HSE06 hybrid DFT predicts that SrSnF6 (#163) has a calculated least direct gap of 7.81 eV.
r2SCAN meta-GGA gives interstitial H in Sc10Nb6C15 (Im-3m) a binding energy of one added H atom of 1.49 eV, a volume that one added H atom takes up of -1.1 Å³ and a change of the cell's net moment with one H atom added of -0.62 μB.
r2SCAN meta-GGA predicts that Y6Zr21C26 (#225) has a volume of 14 Å³ per atom.
r2SCAN meta-GGA gives BaSr2AlO4F (I4/mcm) a shear modulus of 61 GPa and a Young's modulus of 153 GPa.
r2SCAN+U predicts that Y8BiMn7O24 (P-1) has a bulk modulus of 163 GPa.
r2SCAN meta-GGA gives CsRbBa2Hf2Ta2O12 (P-4m2) an elongation of the equilibrium shape of 1, a flatness of the equilibrium shape of 1.16, a share of the equilibrium shape on its main form of face of 40 %, a mean surface energy of the equilibrium shape of 1.05 J/m², a formation energy of a 5 nm particle of -3.115 eV per atom and a sphericity of the equilibrium shape of 0.89.
r2SCAN+rVV10 gives CsSc12Si2Te12 (#164) a volume of 26 Å³ per atom.
r2SCAN+rVV10 predicts that Ca10(AsO4)6(O2) (#1) has a net magnetic moment of 0.0 μB per atom.
r2SCAN meta-GGA gives Ca5In2Te6 (R-3m) a density of 4.70 g/cm³, an energy above competing phases of 23 meV/atom and a cohesive energy of 3.75 eV/atom.
r2SCAN meta-GGA predicts that CsZr21Bi14N14 (#148) has a density of 7.49 g/cm³, an energy above competing phases of 72 meV/atom, a cohesive energy of 5.57 eV/atom and a states at Fermi level of 0.30 per eV per atom.
r2SCAN+rVV10 predicts that KYNb6Cl18 (#146) has a formation energy of -1.9 eV per atom.
HSE06 hybrid DFT gives CsNa2Ba2H5I2 (I4/mmm) a calculated least direct gap of 4.17 eV.
r2SCAN meta-GGA predicts that CuAlSnS4 (#82) has a shear modulus of 26 GPa and a Young's modulus of 66 GPa.
r2SCAN meta-GGA predicts that the (10-10) surface of Cs3O (P63/mcm) (slab: large) has an adsorption energy of H by r2SCAN of -0.04 eV, an adsorption energy of CO by r2SCAN of -0.31 eV and an adsorption energy of H less that of CO by r2SCAN of 0.27 eV.
r2SCAN+rVV10 predicts that Pr3RhTe4 (R3m) (remark: 4f levels left out) has a calculated band gap of 0.2 eV.
DFT (PBEsol) predicts that the (0001) surface of Zr19Te20 (R3m) has a surface energy of 0.1 J/m².
r2SCAN meta-GGA gives Sr3Mg4ON4 (#166) a volume of 15 Å³ per atom.
r2SCAN+rVV10 gives Sr2NiIr (R3m) (remark: the magnetic order is undecided) a largest atomic moment of 0.23 μB, a magnetisation of 0.00 T, a size of the spin polarisation at Fermi level of 0.00 % and a lead of parallel spins over the best other order of 0.0 meV per magnetic atom.
r2SCAN+rVV10 predicts that Cs2Ir2P2Cl (#139) has a bulk modulus of 56 GPa.
r2SCAN+rVV10 predicts that Ba3Pb2O3 (#129) has a calculated band gap of 0.0 eV.
r2SCAN meta-GGA predicts that ordered In0.2Al0.8N (#82) has a density of 4.30 g/cm³, an energy above competing phases of 54 meV/atom and a cohesive energy of 5.34 eV/atom.
r2SCAN+rVV10 predicts that CaSnF6 (#148) has an electrons' distance to the next band at their edge of 4.23 eV, a holes' least distance to the next band, among the states near their edge of 0.00 eV, a hole mass in the lightest direction of 18.05 mₑ, a hole mass in the heaviest direction of 20.65 mₑ, a distance from the holes' edge to the other spin's of 0.00 eV and a holes' distance to the next band at their edge of 0.12 eV.
r2SCAN meta-GGA predicts that Sc6B8NF (#11) has an elongation of the equilibrium shape of 1.1, a flatness of the equilibrium shape of 1.36, a share of the equilibrium shape on its main form of face of 25 %, a mean surface energy of the equilibrium shape of 2.00 J/m², a formation energy of a 5 nm particle of -1.100 eV per atom and a sphericity of the equilibrium shape of 0.92.
r2SCAN+rVV10 predicts that CsPaN2 (R-3m) has a calculated least direct gap of 1.55 eV.